Formula; Space group; Case; Theory; Remark; Result
Sr₄In₂Zn₆Sn₃Ge₅; Fmm2; -0.75% biaxial strain in the (001) plane; DFT-PBEsol; doubtful; density of states within about 0.4 eV of the Fermi level 0.214 states/eV per atom
TaSn2PtS8; P2/m; -1% biaxial strain in the (001) plane; r²SCAN+rVV10; doubtful: the average over energy may be far from the value at the Fermi level itself, and can even change the other way; density of states within about 0.4 eV of the Fermi level 0.232 states/eV per atom
Sc4GeSe3; Fmmm; -; DFT-PBEsol; -; density of states within about 0.4 eV of the Fermi level 0.406 states/eV per atom
Fe₁₄CoNi; I4/mmm; -; PBEsol+SOC; -; "density of states within about 0.4 eV of the Fermi level 0.945 states/eV per atom; largest spin moment on one atom 2.411 μB; largest orbital moment on one atom, in size 0.073 μB"
CrTe₃Se₈; P3̄m1; -; PBEsol+SOC; -; "density of states within about 0.4 eV of the Fermi level 0.370 states/eV per atom; largest spin moment on one atom 2.640 μB; largest orbital moment on one atom, in size 0.004 μB"
Pd₃TiTeSe₇; Cm; on the lattice of Pt3TiTeSe7; HSE06+D3(BJ); -; density of states within about 0.4 eV of the Fermi level 0.203 states/eV per atom
TaCoTe5; Cmcm; -; DFT (r2SCAN); -; density of states within about 0.4 eV of the Fermi level 0.480 states/eV per atom
Ba₇AlBi₂O₂; I4/mmm; -; vdW-DF-cx; -; density of states within about 0.4 eV of the Fermi level 0.456 states/eV per atom
Nb₅Ir₇; Pmm2; at 12 GPa; mTASK; doubtful: the average over energy may be far from the value at the Fermi level itself, and can even change the other way; density of states within about 0.4 eV of the Fermi level 0.701 states/eV per atom
Mn₄Rh₄Ir₃PtSi₄; P4̄3m; -; hybrid DFT (HSE06); -; "density of states within about 0.4 eV of the Fermi level 0.220 states/eV per atom; spin polarisation near the Fermi level 60.11 %; largest spin moment on one atom 4.090 μB"
Sc₃Sb₂Te; P6₃/mmc; +2% uniaxial strain along [1-100]; hybrid DFT (HSE06); -; density of states within about 0.4 eV of the Fermi level 0.328 states/eV per atom
Nb4Mn4Ni4Al3Ga; P-43m; -; DFT (r2SCAN); -; "density of states within about 0.4 eV of the Fermi level 0.733 states/eV per atom; shear modulus (Hill average) 72.62 GPa; Young's modulus (Hill average) 194.7 GPa; elastic constant C11 251.0 GPa; elastic constant C12 180.2 GPa; elastic constant C44 117.0 GPa"
La2Pd3PtAgGa3; Cm; -1% biaxial strain in the (001) plane; DFT-PBEsol; -; "density of states within about 0.4 eV of the Fermi level 0.526 states/eV per atom; energy relative to the unstrained cell 0.612 meV/atom; mean in-plane stress, positive in tension -0.768 GPa"
Ni₂GaS₃; Cm; Cm order; WC; -; density of states within about 0.4 eV of the Fermi level 0.517 states/eV per atom
MoWPt₄Si₆; Pm; -3% biaxial strain in the (001) plane, other dimensions held; DFT-PBEsol; -; "density of states within about 0.4 eV of the Fermi level 0.200 states/eV per atom; energy relative to the unstrained cell 46.33 meV/atom; mean in-plane stress, positive in tension -18.18 GPa"
ZrPtS₄; I4₁md; -; DFT-PBEsol; -; density of states within about 0.4 eV of the Fermi level 0.442 states/eV per atom
Ru₃Pd₃Al₅Sn; Cmm2; +1% biaxial strain in the (001) plane; SCAN; -; density of states within about 0.4 eV of the Fermi level 0.214 states/eV per atom
LaCu3O4; Pm-3n; -; DFT-PBEsol; -; "density of states within about 0.4 eV of the Fermi level 0.401 states/eV per atom; shear modulus (Hill average) 54.47 GPa; Young's modulus (Hill average) 147.4 GPa; elastic constant C11 263.0 GPa; elastic constant C12 120.1 GPa; elastic constant C44 45.36 GPa"
TaPd4Au3; I4/mmm; -; MS1; -; density of states within about 0.4 eV of the Fermi level 0.454 states/eV per atom
Ti₃Ni₄Ge₂Si₂; Immm; +2% biaxial strain in the (001) plane; MVS; -; density of states within about 0.4 eV of the Fermi level 0.520 states/eV per atom
CrV₂MoN₄; P3m1; P3m1 order with 9% unlike pairs; DFT (r2SCAN); -; density of states within about 0.4 eV of the Fermi level 0.467 states/eV per atom
Y2C3; I-43d; -3% uniaxial strain along [110], other dimensions held; DFT (r2SCAN); -; "density of states within about 0.4 eV of the Fermi level 0.300 states/eV per atom; energy relative to the unstrained cell 7.311 meV/atom; uniaxial stress, positive in tension -6.565 GPa"
TiNb₃S₈; P3̄m1; -3% biaxial strain in the (0001) plane; GFN1-xTB (tight binding); doubtful: it relaxed to a cell whose proportions differ from the given one's by over 8%; "density of states within about 0.4 eV of the Fermi level 0.913 states/eV per atom; energy relative to the unstrained cell 10.00 meV/atom; mean in-plane stress, positive in tension -3.982 GPa"
Al3B3N4As2; P3m1; -1.5% biaxial strain in the (0001) plane; rSCAN; -; density of states within about 0.4 eV of the Fermi level 0.093 states/eV per atom
MnFePtNi; Pmmm; +1.5% biaxial strain in the (001) plane; DFT-PBEsol; -; "density of states within about 0.4 eV of the Fermi level 0.920 states/eV per atom; largest spin moment on one atom 3.155 μB; energy relative to the unstrained cell 4.238 meV/atom; mean in-plane stress, positive in tension 3.567 GPa"
Nb₃VCr₂Co₂; Cmcm; -; DFT (r2SCAN); -; "density of states within about 0.4 eV of the Fermi level 0.882 states/eV per atom; energy relative to the I4mm order -15.25 meV/atom"
Ta₂CoAl₃; P6₃/mmc; -; HSEsol; -; density of states within about 0.4 eV of the Fermi level 0.455 states/eV per atom
ZrIrCuAl; F-43m; -; WC; -; density of states within about 0.4 eV of the Fermi level 0.611 states/eV per atom
SiCoGe; Pnma; -2% uniaxial strain along [010]; N12; -; "density of states within about 0.4 eV of the Fermi level 0.553 states/eV per atom; energy relative to the unstrained cell 2.030 meV/atom; uniaxial stress, positive in tension -1.877 GPa"
Pt₃ZnSb₂; Cmcm; -; DFT (r2SCAN); -; density of states within about 0.4 eV of the Fermi level 0.372 states/eV per atom
TaNb3N4; Cm; -; rev-vdW-DF2; -; density of states within about 0.4 eV of the Fermi level 0.207 states/eV per atom
Cs₂CrClBr₅; I4mm; spins alternating (001) planes; AM05; -; "density of states within about 0.4 eV of the Fermi level 0.928 states/eV per atom; largest spin moment on one atom 2.266 μB"